## tetragonal Pb2SnTiO6 (P4mm, tetragonal), P4mm starting geometry
LDA results
volume per atom: 12.7 A^3/atom

## trigonal TiSi5C6 (P3m1, trigonal)
PBE results
remark: doubtful: it includes the strain energy of another functional's geometry
formation energy: -0.22 eV per atom

## hexagonal Be3In (P-6m2, hexagonal)
PET-OMAD-S (machine-learned potential) results
remark: without LO-TO splitting
highest-frequency Γ mode without LO–TO splitting: 591 1/cm

## hexagonal antiperovskite LiBa3N
MS2 results
calculated band-gap energy: 0.00 eV

## 2H-tungsten(IV) selenide (P63/mmc, hexagonal), +2% (0001) biaxial strain, out-of-plane dimension fixed
GFN1-xTB (tight binding) results
strain energy per atom: 9.283 meV per atom
average in-plane stress (σ_xx + σ_yy)/2 (tensile > 0): 3.796 GPa

## monoclinic Mn2PI (Cm, monoclinic), uniaxial [100] strain of -2%
SevenNet-0 (machine-learned potential) results
remark: doubtful
strain energy per atom: 1.262 meV per atom
applied uniaxial stress (σ > 0 for tension): -0.842 GPa

## orthorhombic ordered W0.5Mo0.5 (Cmmm, orthorhombic)
PBEsol results
remark: without LO-TO splitting
highest-frequency Γ mode without LO–TO splitting: 252 1/cm

## GaBPAs (P3m1), -0.8% biaxial strain in the (0001) plane
PET-MAD-S 1.6 (machine-learned potential) results
volume per atom: 16.6 A^3/atom

## B2 RhMg
PBE results
mean Fermi velocity ⟨v_F⟩: 5.790 10⁵ m/s
orientationally averaged unscreened plasma frequency: 6.770 eV
directionally averaged resistivity–mean free path product: 7.951 10⁻¹⁶ Ω m²

## Cu (Fm-3m), at 1.5 GPa
PBEsol results
a-axis length: 3.556 Å
ρ_calc: 9.389 g/cm^3
average distance from each atom to its closest neighbor: 2.514 Å
min. Cu–1NN distance: 2.514 Å
longest Cu bond length in the first coordination shell: 2.514 Å
relative volume change: -0.871 %
measured: Cu (cubic, Fm-3m) at ambient pressure: density = 8.93 g/cm³ (298 K); Cu (fcc, Fm-3m) at ambient pressure: a = 3.608 Å (polycrystal, electrodeposited, 99.8% pure)

## cubic ordered GaSb0.75P0.25 (P-43m, cubic)
r2SCAN results
volume per atom: 26.5 A^3/atom

## tetragonal Li2FeTe2 (P-4m2, tetragonal), magnetic ordering: ferromagnetic
HSE06 results
magnetization M: 0.80 μB per atom

## β-trigermanium tetranitride, +2% (0001) biaxial strain, out-of-plane dimension fixed
BLYP results
calculated minimum direct band gap: 1.126 eV

## AlGaSe3 (R32)
PBEsol results
Hill shear modulus: 30.68 GPa
E_Hill: 81.10 GPa
C11: 127.0 GPa
C12: 62.39 GPa
C13: 43.53 GPa
C33: 130.2 GPa

## MgAgCu (Imma)
EAM (force field) results
Hill shear modulus: 27.47 GPa
E_Hill: 74.11 GPa

## orthorhombic CoMnNiS4 (Imma, orthorhombic)
MACE-MPA-0 (machine-learned potential) results
softest optical mode frequency at q = 0 (negative if unstable): 100.0 1/cm